r2SCAN run on Na3AlAs2 (Ibam) finished: static dielectric constant = 15.1
r2SCAN run on tetragonal yttrium niobate (No. 88), +1.6% biaxial strain in the (001) plane finished: static dielectric constant = 18.3
r2SCAN+D4 run on monoclinic Cu2SiS3 (Cc) finished: static dielectric constant = 9.7
PBEsol run on KTlPb2Br6 (R3) finished: static dielectric constant = 17.5